First-principles data

crystal  theory  log10 of the forward rate coefficient in s⁻¹ at 200 °C  log10 of the forward rate coefficient in s⁻¹ at 300 °C  log10 of the forward rate coefficient in s⁻¹ at 400 °C  log10(k$_{rev}$/s⁻¹) at 300 °C, per site at unit coverages
NO* + * → N* + O* on Al/Ni-terminated NiAl(110), with * a surface site  harmonic transition-state theory on RPBE//rev-vdW-DF2  9.2  9.8  10.2  -11.3